Computed values

* V7Ru (Im-3m): PBEsol DOS near E_F (about ±0.2 eV) 1.367 states/eV per atom
* Ta8W (I4/mmm): r²SCAN DOS near E_F (about ±0.2 eV) 1.139 states/eV per atom
* Ta4IrCu3 (Pmmm), ε = +2.25% along [010], all other strain components zero: PBEsol DOS near E_F (about ±0.2 eV) 0.751 states/eV per atom, energy difference ΔE with respect to the unstrained lattice 6.010 meV atom⁻¹, longitudinal stress in uniaxial tension (+) or compression (−) 5.684 GPa
* Hf2CrMn (Fm-3m): HSE06 DOS near E_F (about ±0.2 eV) 0.200 states/eV per atom, spin polarization near E_F -62.42 %, VRH shear modulus G 81.58 GPa, Young's modulus E in the Hill approximation 203.5 GPa, elastic constant C11 259.5 GPa, elastic constant C12 71.41 GPa
* Cu2NiAl3 (P4/mmm): LDA DOS near E_F (about ±0.2 eV) 0.205 states/eV per atom
* ZrZnPbAl (Pmmm): LDA DOS near E_F (about ±0.2 eV) 0.444 states/eV per atom, VRH shear modulus G 39.79 GPa, Young's modulus E in the Hill approximation 105.1 GPa, polycrystalline Poisson's ratio ν (Hill average) 0.321, speed of sound (longitudinal, polycrystalline) 4.167 km s⁻¹, aggregate shear-wave velocity V_S 2.139 km s⁻¹
* CoPt3Ni2Si3 (Imm2), +0.5% uniaxial strain along [001]: HSE06 DOS near E_F (about ±0.2 eV) 0.411 states/eV per atom
* Y2Ir2Co (Immm), under 15 GPa: LDA DOS near E_F (about ±0.2 eV) 0.994 states/eV per atom, spin polarization near E_F -40.65 %, largest on-site spin moment 0.666 μB